## C19H14F3N3 (P-1)
r2SCAN+SOC results
valence-band spin splitting Δ_v: 0.00 meV
linear spin-splitting coefficient for holes: 0.00 eV Å
conduction-band spin splitting Δ_c: 0.00 meV
CB spin-splitting coefficient α: 0.00 eV Å

## Br6Cd2Sn (C2/m)
r2SCAN+SOC results
valence-band spin splitting Δ_v: 0.00 meV
linear spin-splitting coefficient for holes: 0.00 eV Å
conduction-band spin splitting Δ_c: 0.00 meV
CB spin-splitting coefficient α: 0.00 eV Å